First-principles data

GGA-PBE predicts that TaCoB (space group P-62m) has a site magnetic moment (max.) of 0.74 μB, a saturation magnetization of 0.00 T, an unsigned degree of spin polarisation at EF of 0.0 % and an energy of the lowest non-ferromagnetic order relative to the ferromagnetic state of -15 meV per magnetic atom.

phonons alone in r2SCAN, at 300 K gives LaPtGe (space group I41md) a mean free path of conduction electrons at room temperature with the r2SCAN meta-GGA of 2.2 nm.

r²SCAN gives LiYTiO4 (space group Pbcm) a density ρ of 4.33 g/cm3, an energy relative to competing phases of 35 meV/atom and a cohesive energy (E_coh) of 6.44 eV per atom.

r2SCAN+rVV10 predicts that SrI2 (space group Pnma) has a net magnetization of 0.00 Bohr magnetons per atom.

r²SCAN gives TiP-type hafnium phosphide (space group P63/mmc) a density ρ of 9.68 g/cm3, a cohesive energy (E_coh) of 6.31 eV per atom and a density of states at the Fermi level of 0.27 per eV per atom. As measured, it has a density of 9.78 g/cm³ (hexagonal, theoretical (X-ray) density).

r²SCAN gives CuGaI4 (space group I-4) a r2SCAN high-frequency relative permittivity of 4.87.

r²SCAN predicts that FrBa2NpO6 (space group P21) (no spin) has an E_form of -2.85 eV per atom.

GGA-PBE predicts that TaAl3B5 (space group P-3m1) has a density ρ of 5.65 g/cm3, an energy relative to competing phases of 32 meV/atom, a cohesive energy (E_coh) of 5.73 eV per atom and a density of states at the Fermi level of 0.25 per eV per atom.

HSE gives Fe2SeS3 (space group Pc) a computed Eg (direct) of 1.91 eV.

GGA-PBE gives SrCO3 (strontium carbonate) (space group P21/m) an E_form of -2.28 eV per atom. Experiment gives SrCO3 (Pnma) a formation enthalpy of -1220.1 kJ/mol (298 K).

r²SCAN gives TiTaCu (space group P4/nmm) an E_form of -0.06 eV per atom.

r²SCAN predicts that NaAgPO4 (space group Pccm) has a density ρ of 3.64 g/cm3 and a cohesive energy (E_coh) of 4.40 eV per atom.

r2SCANh predicts that MgCd2WO6 (space group R3) has a net magnetization of 0.00 Bohr magnetons per atom.

r²SCAN gives AlMoF6 (space group R-3) a density ρ of 4.00 g/cm3, an energy relative to competing phases of 9 meV/atom and a cohesive energy (E_coh) of 5.04 eV per atom.

r2SCAN+U gives NaCrTi3O8 (space group Cm) (remark: the magnetic order is undecided) a site magnetic moment (max.) of 2.36 μB, a saturation magnetization of 0.24 T and an energy of the lowest non-ferromagnetic order relative to the ferromagnetic state of 0.0 meV per magnetic atom.

GGA-PBE gives Ti4AuZn3 (space group Im-3m) a volume of 16.1 Å^3/atom.

r2SCAN+rVV10 gives Ta2NiSe (space group P4/nmm) a site magnetic moment (max.) of 0.28 μB, a saturation magnetization of 0.11 T, an unsigned degree of spin polarisation at EF of 33 % and an energy of the lowest non-ferromagnetic order relative to the ferromagnetic state of 2 meV per magnetic atom.

r²SCAN predicts that LiTlAlF5 (space group Cc) has a volume of 13.7 Å^3/atom.

r²SCAN gives tetragonal potassium chromium trifluoride an E_form of -2.88 eV per atom.

r2SCAN+rVV10 gives Li2BrCl (space group I-42d) a density ρ of 2.42 g/cm3 and a cohesive energy (E_coh) of 3.42 eV per atom.

r²SCAN predicts that La2AlMoO6 (space group R-3) has a density ρ of 6.82 g/cm3 and a cohesive energy (E_coh) of 6.59 eV per atom.

r²SCAN predicts that Cu2Cd3Ni2O8 (space group C2/m) has an E_form of -0.97 eV per atom.

rev-vdW-DF2 predicts that TlTaCl6 (space group C2/c) has a ΔE_rxn for hydrolytic decomposition yielding HCl of -0.31 eV per H₂O.

r²SCAN gives Mn2NiSn6 (space group I4/m) a volume of 20.2 Å^3/atom.

r²SCAN gives 4H-indium phosphide a modulus of rigidity (G) of 34 GPa and an elastic modulus (E) of 88 GPa. In the lab, InP (F-43m) shows a Young's modulus of 89 GPa. In the lab, InP (zincblende, F-43m) shows a shear modulus of 36.5 GPa (isotropic polycrystal average).

r²SCAN predicts that LuOs3B2 (space group P6/mmm) has a net magnetization of 0.00 Bohr magnetons per atom.

HSE predicts that SrGa2Se4 (space group Cc) has a computed energy gap of 3.07 eV.

r²SCAN predicts that scheelite-type lead tungstate has an E_form of -2.08 eV per atom. As measured, it has a formation enthalpy of -1122 kJ/mol (298 K).

GGA-PBE gives CrCu2 (space group Fd-3m) a volume of 13.3 Å^3/atom.

r2SCAN+U predicts that LiCaVO4 (space group I-4) has a density ρ of 3.14 g/cm3 and an energy relative to competing phases of 41 meV/atom.

r2SCAN+rVV10 predicts that Na2Si(BO3)2 (space group R-3) has a density ρ of 3.19 g/cm3 and a cohesive energy (E_coh) of 5.93 eV per atom.

GGA-PBE predicts that monoclinic V6C5 (space group C2/m) has a modulus of rigidity (G) of 176 GPa and an elastic modulus (E) of 422 GPa.